[DD-PBE0 on HSE06 geometries] α-Al2O3 in R-3c, silicon–magnesium defect pair (Si_Al–Mg_Al), charge +1, spin 1/2, about C1 symmetry, nucleus: Al with 6 O at 1.83 to 1.98 Å, 1.87 Å from the atom with the most spin: quadrupole coupling constant CQ(²⁷Al) = -2.41 MHz, spin density integrated over the atom's Voronoi cell = -0.009 electrons
[PBEsol on HSE06 geometries] wurtzite AlN in P63mc, Si on Al's site next to Zn on Al's site, charge +1, spin 1/2, about C1 symmetry, nucleus: Al with 4 N at 1.87 to 1.91 Å, 1.91 Å from the atom with the most spin: quadrupole coupling constant CQ(²⁷Al) = 4.41 MHz, spin density integrated over the atom's Voronoi cell = 0.000 electrons
[r2SCAN on HSE06 geometries] monoclinic HfO2 in P21/c, zirconium–aluminum defect pair (Zr_Hf–Al_Hf), charge 0, spin 1/2, about C1 symmetry, nucleus: Al with 6 O at 1.85 to 2.12 Å, part of the defect, 2.12 Å from the atom with the most spin (remark: a lower, rearranged state exists): quadrupole coupling constant CQ(²⁷Al) = 5.88 MHz, spin density integrated over the atom's Voronoi cell = -0.008 electrons
[PBEsol on HSE06 geometries] zircon-type ZrSiO4, aluminum–aluminum defect pair (Al_Si–Al_Si), charge -1, spin 1/2, about Cs symmetry, nucleus: Al with 4 O at 1.70 to 1.81 Å, part of the defect, 1.81 Å from the atom with the most spin (remark: this charge is never the stable one; the sign means little, as η is near 1): quadrupole coupling constant CQ(²⁷Al) = 10.8 MHz